Computed values

Compound & Space group & System & Theory & Remark & Result \\
\hline
third activated complex of the reaction in which an aqueous H2F3⁻ ion breaks the silicon–oxygen bond of the SiO2 model compound Si(OSiH3)F2-OSiH3 & - & 3 further explicit waters, etchant at 1 mol/L, associative path; at this point: H transfer & ωB97M-V/SMD//B3LYP-D4 & - & Si-O Wiberg bond order (bond to the leaving group) 0.44; intrinsic atomic orbital charge on the central Si 1.95 e; intrinsic atomic orbital charge on the leaving O -0.92 e \\
dimerized 2×1 (100) surface of Si0.5Ge0.5 with one hydrogen atom chemisorbed on each dimer atom & - & band of the Ge-H stretch of GeH bonded to Ge and two Si (one mode per cell) at the reacting site after the step Si-H* + MoO2Cl2 → Si-MoO2Cl* + HCl, simulation cell of 1.2 nm² & rev-vdW-DF2 & one random arrangement of the alloy; the product may have lower forms & mean length of the stretching bonds 1.548 Å \\
amorphous indium-zinc oxide (1:2 In:Zn) & - & O atom (bonded to 2 In and 2 Zn; 2.62 Å from the defect) at interstitial H (charge -1; as a hydroxyl; nearest metals Zn at 2.5 Å, Zn at 2.5 Å, Zn at 2.6 Å, Zn at 2.6 Å and In at 2.7 Å) & HSE06 on r2SCAN geometries & such values missed their lab check; a learned potential made the glass; it may ionize in a larger cell; metals trap two of the electrons, and in HSE06 such forms are almost never as stable as charge +1; the sign means little, as η is near 1 & quadrupole coupling C_Q of ¹⁷O 1.56 MHz \\
diamond cubic Si & Fd-3m & Sb on Si's site next to interstitial N, charge +1, spin 1/2, about Cs symmetry, nucleus: Si with 3 Si at 2.34 to 2.36 Å and 1 Sb at 2.66 Å, 5.89 Å from the atom with the most spin & DFT-HSE06 & sensitive to the k-mesh; the isotropic part lacks core polarization & isotropic ²⁹Si hyperfine coupling a -77.1 MHz; axial ²⁹Si hyperfine coupling b (A∥ = a + 2b) -12.8 MHz \\